Task: estimate the r²SCAN result for Ta diffusion along the Σ9 (221)[1-10] STGB in fcc Cu (remark: this method missed its lab check; may depend on the cell's width).
Answer: migration barrier of the Ta interstitial or interstitialcy (along [1-10]) 0.72 eV and migration barrier of the Ta interstitial or interstitialcy (along [11-4]) 1.08 eV